Ba₂In [Pnma], (100) surface, film thickness 11.7 Å
functional: r2SCAN meta-GGA
⟨d_NN⟩: 3.490 Å
film thickness (nucleus to nucleus): 10.59 Å
minimum distance between any two atoms: 3.129 Å

ordered W₀.₅Mo₀.₅Al [P4mm], (110) surface, film thickness 4.6 Å
functional: r2SCAN meta-GGA
⟨d_NN⟩: 2.568 Å
film thickness (nucleus to nucleus): 2.561 Å
minimum distance between any two atoms: 2.441 Å